Formula; Space group; Theory; Result
Ba5Pd4Cu4; R-3m; r2SCAN+rVV10; volume 28.0 Å³/atom
PbBi(OH)Te2·2H2O; Cm; optB86b-vdW; formation energy -0.79 eV/atom